Formula, Case, Theory, Remark, Log10 of the rate constant of the reaction from the adsorbed state in s⁻¹ (250 °C)
amorphous SiO2 with 4.1 OH/nm², "reaction O-H* + HfCp2Cl2 → O-Hf(C5H5)2Cl* + HCl (HfCp2Cl2 = dichlorobis(cyclopentadienyl)hafnium) at a full inhibitor layer of (dimethylamino)trimethylsilane (bound by SiMe3(NMe2) + H* → SiC3H9* + C2H7N; 2.8 per nm²), 1.45 nm² supercell, gas pressure 10 Pa", transition-state theory on optB88-vdW//r2SCAN+rVV10, not checked against measurements; a higher saddle may lie on the way; one patch of a glass that a learned potential made; the slab has a lower form; with estimated vibrations, -19.4